DFT results

Compound, Space group, Case, Theory, Remark, Specific surface energy [J m-2]
Dy2MgTa2WN6, No. 63, (010) facet, r2SCAN meta-GGA, -, 2.20
Ta2Ru4ZnSn, No. 166, (10-10) facet, r2SCAN meta-GGA, -, 2.90
NaSrTaWO6, No. 99, (101) facet, r2SCAN meta-GGA, -, 1.23
LiSc2Zn4Al, P4/mmm, (113) surface, GGA-PBEsol, perhaps lowered by a distortion, 1.39